Simulation summary

Compound; Symmetry; System; Method; Remark; Result
hexagonal AlHf4SiC2; P-6m2; using the Ti4AlSiC2 cell parameters; DFT-r2SCAN; -; "average nearest-neighbor distance 2.300 Å; mean Hf-site bond distance (CN = 3) 2.166 Å"
TiPtS3Te; P3m1; on the lattice of ZrPtS3Te; HSE06+D3(BJ); without LO-TO splitting; highest-frequency Γ mode without LO–TO splitting 332 cm-1
trigonal Sn2CuNiCo; P3m1; biaxially strained by -2% in the (11-20) plane; HISS; -; volume 14.9 Å³ per atom
Ta2Pd; P4/nmm; -; DFT-HSE06; -; incompressibility 210 GPa